Computed values

When zinc-blende GaSb (F-43m) (-1.5% biaxial strain in the (110) plane) is calculated with r2SCAN+D4, the energy relative to the unstrained cell is 4.953 meV/atom and the mean in-plane stress, positive in tension is -1.889 GPa.
When SrCuPb (I4_1md) (lattice fixed to that of SrCuGe) is calculated with r²SCAN, the mean distance to the nearest neighbour is 2.718 Å and the mean distance from the Pb site to its 3 nearest neighbours is 2.469 Å.
When In2AlPTe3 (Cm) is calculated with r²SCAN, the volume is 31.3 Å³ per atom.
We ran r²SCAN on Au2Cd (Immm) and found that its density of states within about 0.2 eV of the Fermi level is 0.279 states/eV per atom, its mean Fermi velocity is 13.74 10⁵ m/s, its shear modulus (Hill average) is 19.91 GPa, its Young's modulus (Hill average) is 56.59 GPa, its Poisson's ratio (Hill average) is 0.421 and its longitudinal speed of sound in a polycrystal is 3.096 km/s.
We ran vdW-DF-cx on HfPdAgCd (F-43m) and found that its energy of formation is -0.32 eV per atom.
When RhNiSi4 (R-3m) is calculated with PBEsol, the resistivity at 300 K is 13.8 μΩ cm.
When CaMgGa2 (Fm-3m) is calculated with PBEsol (remark: without LO-TO splitting), the top optical phonon is 212 cm⁻¹.
We ran LDA on CaTa2O6 (Imm2) and found that its calculated smallest direct gap is 2.531 eV.